a mean-field microkinetic model on RPBE//rev-vdW-DF2 (worse than guessing on published processes) gives plasma-free ALD of Pt onto Pt(111) from (η5-C5H5)Pt(CH3)3 and HCOOH, dosed in that order (doses: 10 Pa for 2 s then 100 Pa for 10 s, with 5 s purges) (remark: this model missed its lab check; the precursor already loosens a ligand as it lands; the model has no sink for the precursor's carbon, so any that stays limits growth; no growth of Pt; that may be false, as this functional puts deposition too far uphill) a net growth per cycle (GPC) of Pt at 100 °C of 0.00 atoms/nm², a net growth per cycle (GPC) of Pt at 200 °C of 0.00 atoms/nm², a net growth per cycle (GPC) of Pt at 300 °C of 0.00 atoms/nm² and a net growth per cycle (GPC) of Pt at 400 °C of 0.00 atoms/nm².